With harmonic transition-state theory on rev-vdW-DF2, we obtain for the dissociation of CH3CHC* into CH2CHC* and H* on N-terminated ε-TaN(10-11) (remark: this method missed its lab check on barriers) a log10 of the forward rate constant in s⁻¹ (200 °C) of 5.9, a log10 of the forward rate constant in s⁻¹ (300 °C) of 7.0, a log10 of the forward rate constant in s⁻¹ (400 °C) of 7.8 and a log10 of the backward rate constant in s⁻¹ (300 °C, per site at unit coverages) of 0.7.
Calculations on COS adsorbed on hydroxylated anatase TiO2(001), with 4.7 terminal OH per nm² (coverage 0.78 per nm², intact) with r²SCAN+rVV10 (remark: not checked against measurements; the real surface's reconstruction is left out) yield an adsorption energy (negative if bound) of -0.42 eV.
Calculations on zinc blende GaN with Zn on 12.5% of the cation sites and Si on 12.5% of the cation sites (stress-free, one quasi-random Ga36Zn6Si6N48 cell) with r²SCAN+rVV10 yield an effective coordination number of Ga of 3.9, a mean bond length of Ga of 1.938 Å, an effective coordination number of Si of 3.9, a mean bond length of Si of 1.770 Å, an effective coordination number of Zn of 3.9 and a mean bond length of Zn of 2.011 Å.
Calculations on the gas-phase reaction MoF(OH)4 → MoF(OH)3 + OH with a collision-limit estimate on CCSD(T)//PBE0-D3(BJ) (remark: not checked against measurements) yield a log10 of an upper bound on the high-pressure rate constant in s⁻¹ (200 °C) of -19.4, a log10 of an upper bound on the high-pressure rate constant in s⁻¹ (300 °C) of -12.9 and a log10 of an upper bound on the high-pressure rate constant in s⁻¹ (400 °C) of -8.3.
Calculations on Mo solute at the Rh Σ5(310)[001] STGB (fcc) (substituting for Rh, 4.38 solute atoms per nm²) with r²SCAN + Landauer transport (remark: this method missed its lab check on pure metals' clean boundaries; may not be converged) yield a specific resistance added to the clean boundary's of 0.13 fΩ m², a specific resistance of 0.654 fΩ m², a mean electron reflection probability of 60.7 % and a Landauer conductance per area of 0.9284 ×10¹⁵ S/m².
Calculations on the reaction HfCl4 → HfCl2* + Cl* + Cl* (in which further bonds part too) on bare Ta(110) (1.23 nm² cell, gas at 10 Pa) with transition-state theory on optB88-vdW//r²SCAN+rVV10 (remark: r2SCAN+rVV10 missed its lab check on sticking probabilities; a higher saddle may lie on the way; other bonds change too) yield a log10 of the net rate per site in s⁻¹, ignoring competing reactions (150 °C) of 2.5, a log10 of the net rate per site in s⁻¹, ignoring competing reactions (250 °C) of 2.1, a log10 of the net rate per site in s⁻¹, ignoring competing reactions (350 °C) of 1.9 and a log10 of the net rate per site in s⁻¹, ignoring competing reactions (450 °C) of 1.7.
With r²SCAN+rVV10 on rev-vdW-DF2 geometries, we obtain for an ordered monolayer of the thiol C11H24S (R-SH → RS* + ½ H2, R = undecyl) on bare Au(111) (4.58 molecules per nm², 1 per cell) (remark: not checked against measurements; without the herringbone reconstruction) a work function of the uncoated surface of 5.25 eV.
With rev-vdW-DF2, we obtain for the band of the symmetric Si-C stretch of CH3 bonded to Si (mixed with the rock of CH3 bonded to Si; motion of the slab's own bonds; one mode per cell) on amorphous SiO2 with 4.1 Si-CH3 per nm² (1.5 nm² cell) (remark: not checked against measurements; one small patch, and a learned potential made the glass; less sure, as it couples to atoms that were held) an infrared intensity (per cell, field normal to the surface) of 2.5 km/mol.
With r²SCAN-D4//ωB97X-D3(BJ), we obtain for gaseous Ru(CO)3(thf) (name: tricarbonyl(tetrahydrofuran)ruthenium) (remark: not checked against measurements) a vertical ionization energy of 7.56 eV, an adiabatic ionization energy of 6.81 eV, a vertical electron affinity of 0.45 eV, an adiabatic electron affinity of 0.96 eV and an anion vertical detachment energy of 1.99 eV.
With RPBE on r²SCAN+rVV10 geometries, we obtain for Ir adatom on a free-standing 1T-HfSe2 monolayer with a nearest-neighbour Se divacancy across the layer, one vacancy in the top and one in the bottom face (remark: the same calculation in r2SCAN+rVV10 missed its lab check; the empty opening is metastable) a binding energy (at its deepest site, against the free atom, positive if bound) of 7.46 eV, an energy relative to the free atom (at the transition state for passing through) of -5.86 eV, an energy relative to an adatom on the pristine sheet (at its deepest site) of -3.16 eV and an energy relative to an adatom on the pristine sheet (at the transition state for passing through) of -1.56 eV.
Calculations on the reaction 3 NiCp(NO)(g) + SiCl4(g) + 7/2 H2(g) → Ni3Si(s) + 3 CpH(g) + 3 NO(g) + 4 HCl(g) with optB88-vdW//rev-vdW-DF2 (remark: this method missed its lab check, putting depositions too far uphill) yield an electronic reaction energy of 4.35 eV, a reaction free energy with each gas at 1 bar (200 °C) of 2.21 eV, a reaction free energy with each gas at 1 bar (300 °C) of 1.76 eV and a reaction free energy with each gas at 1 bar (400 °C) of 1.31 eV.
With r²SCAN, we obtain for an In atom (bonded to 6 O at 2.09 to 2.54 Å) in amorphous InZnO_x (In/Zn = 1/2) (defect-free, quenched sample 2) (remark: such values missed their lab check, which had only other elements; a learned potential made the glass) a quadrupole coupling C_Q of ¹¹⁵In of -172 MHz and a field-gradient asymmetry η of 0.81.
Calculations on adsorbed SiBr3I on the Si termination of C49-TiSi2(021) (indexed with a < c < b) with detailed balance with unit sticking on rev-vdW-DF2 (remark: this method missed its lab check on binding energies) yield a log10 of the desorption rate constant in s⁻¹ (200 °C) of 10.8, a log10 of the desorption rate constant in s⁻¹ (300 °C) of 11.8 and a log10 of the desorption rate constant in s⁻¹ (400 °C) of 12.4.
Calculations on gaseous Te(NMe2)2 (name: bis(dimethylamido)tellurium) with binary-encounter-Bethe (BEB) theory on Hartree-Fock orbitals with an ωB97M-V threshold (remark: not checked against measurements) yield an electron-impact ionization rate coefficient (Maxwellian electrons, kT = 2 eV) of 1e-15 m³/s, an electron-impact ionization rate coefficient (Maxwellian electrons, kT = 3 eV) of 6.2e-15 m³/s, an electron-impact ionization rate coefficient (Maxwellian electrons, kT = 5 eV) of 3.3e-14 m³/s and an electron-impact ionization rate coefficient (Maxwellian electrons, kT = 10 eV) of 1.5e-13 m³/s.
Calculations on Si on N's site next to a vacancy of N in beta-Si3N4 [P63/m] (charge +1, spin 1/2, on the N site with 3 Si at a mean 1.73 Å and the N site with 3 Si at a mean 1.74 Å, about C1 symmetry, nucleus: Si with 1 N at 1.94 Å and 3 Si at 2.17 to 2.22 Å, part of the defect, 3.6 Å from the atom with the most spin) with PBEsol on HSE06 geometries yield a net spin on the atom (in its Voronoi cell) of 0.011 electrons.
With LDA on r²SCAN+rVV10 geometries, we obtain for a freestanding ZrO2 membrane with (010) faces and 4 cation layers, derived from the polar oIII polymorph (Pca2_1) (polar axis c, bare) (remark: not checked against measurements) a surface energy (mean of both faces) of 1.9 J/m², an energy relative to the bulk monoclinic (P21/c) phase of 839.2 meV per cation, an energy of the crystal that it was cut from relative to the bulk monoclinic (P21/c) phase of 40.1 meV per cation and a magnitude of the difference between its faces' vacuum levels of 0.00 eV.
With HSE06 on r²SCAN+rVV10 geometries, we obtain for Pca21-phase Hf0.5Zr0.5O2 doped with 12.5% Al and 6.25% Ce (cation-site basis) and containing 3.12% compensating O vacancies (O-site basis) (stress-free, one quasi-random Hf13Zr13Al4Ce2O62 cell, lowest unconstrained path found for polarization reversal in 32 formula units) (remark: not checked against measurements) a switching barrier of 58.1 meV per formula unit.
Calculations on Ta_Hf in monoclinic hafnium oxide [P21/c, No. 14] (charge +1) with r²SCAN yield a Bader charge of Hf (mean over 2 atoms 3.5 Å from the defect's centre) of 2.65 e, a Bader charge of Hf (one atom 3.6 Å from the defect's centre) of 2.65 e, a Bader charge of O (one atom 3.6 Å from the defect's centre) of -1.29 e and a Bader charge of Hf (one atom 3.9 Å from the defect's centre) of 2.66 e.
With r²SCAN, we obtain for O-site vacancy in the amorphous phase of Ga2O3 (180-atom sample no. 3, Fermi level at the conduction band minimum, against ½O2) (remark: a learned potential made the glass; not checked against measurements) a formation energy at the most stable site (charge +2) of 3.29 eV and a formation energy at the most stable site (charge 0) of 3.08 eV.
Calculations on the aqueous cleavage of the Si-H bond of Si(SiH3)3-H (a cluster model of silicon) by HF2⁻ with NH4⁺ (3 further explicit waters, etchant at 1 mol/L, its parts already together, associative path) with LC-ωPBE-D3(BJ)/SMD//B3LYP-D4 (remark: this method missed its lab check) yield a Gibbs energy of the reactant complex relative to the separated reactants (25 °C) of 26.3 kJ/mol, a Gibbs energy of the first transition state relative to the separated reactants (Si-F forms, 25 °C) of 87.0 kJ/mol, a Gibbs energy of the intermediate relative to the separated reactants (adduct, 25 °C) of 78.4 kJ/mol, a Gibbs energy of the second transition state relative to the separated reactants (Si-H breaks and H transfer, 25 °C) of 91.5 kJ/mol and a Gibbs energy of the product complex relative to the separated reactants (25 °C) of -24.2 kJ/mol.
With rev-vdW-DF2//r²SCAN+rVV10, we obtain for ZnEt2 adsorbed on 4H-SiC(0001), with one H on each top Si atom (coverage 0.64 per nm², intact) (remark: not checked against measurements) an adsorption energy (negative if bound) of -0.36 eV.
With PBEsol + Kubo-Greenwood, we obtain for randomly placed O atoms on C sites in TiC [Fm-3m] (2.9 per 100 lattice sites, or 6% of the C sites, atoms at rest, averaged over directions) (remark: not checked against measurements; over 15% unsure, as the sampled cells differ; the extrapolation to zero broadening is over 20% unsure; may be somewhat high, as the method gives the perfect crystal a resistivity too) a residual resistivity of 39.5 μΩ cm and a residual resistivity per defect concentration of 14 μΩ cm per % of sites.
Calculations on the initial uptake of tricarbonyl(trimethylenemethane)ruthenium after the inhibitor aniline (100 Pa; a full layer wherever it stays) on Cu2O(100) with 5.6 bridging OH per nm² (a model of copper's native oxide) versus amorphous SiO2 with 4.1 OH per nm² (precursor at 10 Pa) with transition-state theory on r²SCAN+rVV10 (no better than guessing on published processes) (remark: this method missed its lab check on sticking probabilities; first steps on ideal surfaces, not a film's selectivity; one patch of a glass that a learned potential made; the reference surface relaxed to a lower form; the slab has a lower form; this approach missed its lab check on selectivity; uptake on oxidised Cu may be too low) yield a log10 of the uptake rate on oxidised Cu over that on SiO2 (150 °C) of -38.9.
With optB86b-vdW on r²SCAN geometries, we obtain for Si_i in tetragonal Ti2CN [I41/amd, No. 141] (an ordered alloy) (remark: not checked against measurements) a solution energy (against bulk Si) of 6.85 eV.
Calculations on the aqueous equilibrium [MoO2(OH)2(H2O)] + C3H4O4 ⇌ [MoO2(C3H3O4)(OH)(H2O)] + H2O (ligand, in any protonation state: malonate) with r²SCAN-D4/SMD//B3LYP-D4 with no outer waters (remark: not checked against measurements, and ωB97M-V/SMD's mean absolute error on binding constants is 8.1 log units) yield a log10 of the equilibrium constant at 25 °C of 0.2.
Calculations on the reaction CHNH* → HCN* + H* on Hf/N-terminated HfN(100) with rev-vdW-DF2 (remark: not checked against measurements; the program warned about an electronic state) yield a reaction energy (each species adsorbed separately) of 0.09 eV.
With r²SCAN, we obtain for an O atom (bonded to 2 In and 1 Zn; to 2 In and 2 Zn without the defect; 2.37 Å from the defect) at an O vacancy (charge 0; the missing O was bonded to 1 In, 1 Ga and 2 Zn; nearest metals Zn at 1.7 Å, In at 1.7 Å, Ga at 2.0 Å, Zn at 2.4 Å and Zn at 3.5 Å) in amorphous In-Ga-Zn oxide (In:Ga:Zn = 2:1:3) (remark: such values missed their lab check; a learned potential made the glass; it may ionize in a larger cell; includes a lasting rearrangement of the glass) a quadrupole coupling C_Q of ¹⁷O of 2.34 MHz and a field-gradient asymmetry η of 0.40.
Calculations on the attack of HF2⁻ on Si(CH2SiH3)2F-CH2SiH3 (a cluster representing SiC or SiCO) with Si–C cleavage in water (3 further explicit waters, etchant at 1 mol/L, direct path with no adduct) with B3LYP-D4/C-PCM (remark: this method missed its lab check; B3LYP-D4 and ωB97M-V disagree, so the saddle may be misplaced) yield a Gibbs energy rise at 25 °C (between the two points that set ωB97M-V's barrier) of 185.3 kJ/mol.
Calculations on a freestanding 0.18 nm (100) film of cubic copper [Fm-3m, No. 225] (1 atomic layer) with RPBE on rescaled r²SCAN geometries (remark: not checked against measurements) yield an excess energy over the bulk crystal (0 K) of 1.021 eV/atom and an excess energy per nominal surface area (0 K) of 1.21 J/m².
Calculations on an In atom (bonded to 6 O; 3.90 Å from the defect) at an O vacancy (charge +2; the missing O was bonded to 3 Ga; nearest metals Ga at 2.0 Å, Ga at 2.2 Å, Ga at 2.3 Å, Ga at 3.2 Å and Ga at 3.9 Å) in amorphous InGaO_x (In/Ga = 1/5) with LAK on r²SCAN geometries (remark: such values missed their lab check, which had only other elements; a learned potential made the glass) yield a quadrupole coupling C_Q of ¹¹⁵In of 158 MHz.
With ωB97M-V//ωB97X-D3(BJ), we obtain for gaseous FeF2(CO)3 (name: tricarbonyldifluoroiron) (remark: not checked against measurements; a ground state's spin is unsure) an adiabatic ionization energy of 8.86 eV and an anion vertical detachment energy of 2.97 eV.
With r²SCAN+rVV10, we obtain for EtSH adsorbed on fluorinated bixbyite Y2O3(111), with 3.1 bridging F per nm² (coverage 0.52 per nm², intact) (remark: at best metastable, as a reacted form is lower in r2SCAN+rVV10) a shortest bond from adsorbate S to surface Y of 3.05 Å.